Calculated properties

r²SCAN, of the electrons alone, at long wavelengths run on NaLiF2 [P3m1] finished: birefringence Δn = 0.003, refractive index (RI) = 1.346
r²SCAN+rVV10 run on KLaSiS4 [P2_1] finished: m_e* = 1.57 mₑ
r²SCAN+rVV10 run on PdPtTe4 [P2/m] finished: energy width of the hyperbolic regime = 0.00 eV, chroma C* = 2, CIE 1976 lightness (L*) = 87, a* (CIE 1976 L*a*b*) = -1, b* value = 2, minimum plasma energy over polarizations = 4.11 eV
DFT (r2SCAN) run on NaH2Se(SeH) [P2_1] finished: atomic volume = 19.8 Å^3/atom
DFT (r2SCAN) run on KPt2B2 [Cmcm] finished: atomic volume = 20.1 Å^3/atom
r²SCAN+rVV10, for one domain at 0 K run on LiGeBr3 [P63] finished: absolute c-axis piezoelectric strain coefficient d_33 = 35.1 pC/N
r²SCAN+rVV10 run on Y3Sn2Ge3 [Cmcm] finished: formation energy from the elements = -0.79 eV/atom
DFT (r2SCAN) run on LiPd2Cu [P4/mmm] finished: magnetic moment = 0.00 μB per atom
r²SCAN, from the optical spectrum run on Hf2MoB6 [R-3m] finished: free-carrier plasma frequency ω_p = 6.22 eV
PBEsol, from the optical spectrum run on BaMg7Hg2 [P4/mmm], wavelength: 633, thickness: 10 finished: free-carrier plasma frequency ω_p = 5.72 eV
r²SCAN+rVV10 run on KAgSe [P4/nmm] finished: calculated minimum direct band gap = 0.91 eV
r²SCAN+rVV10 run on Cs2LiPrBr6 [Fm-3m] finished: mass per unit volume = 4.27 g/cc, energy relative to competing phases = 8 meV/atom
DFT (r2SCAN) run on YBC [Cmcm] finished: mass per unit volume = 4.76 g/cc, energy relative to competing phases = 55 meV/atom, cohesive energy of the solid = 6.53 eV/atom, density of states at the Fermi energy = 0.19 per eV per atom
r²SCAN+rVV10 run on Fr2SnBi2 [Cccm] finished: mass per unit volume = 6.92 g/cc, energy relative to competing phases = 40 meV/atom
r²SCAN+D4 run on CdZrN2 [P3m1] finished: mass per unit volume = 6.98 g/cc, energy relative to competing phases = 119 meV/atom
hybrid DFT (HSE06) run on NaZn2ScO4 [R3m] finished: calculated band-gap energy = 3.52 eV